Calculated properties

Within r²SCAN+rVV10, C2 Hf1 La2 (P-3m1, no. 164) is found to have a V/N of 20.6 A^3/atom.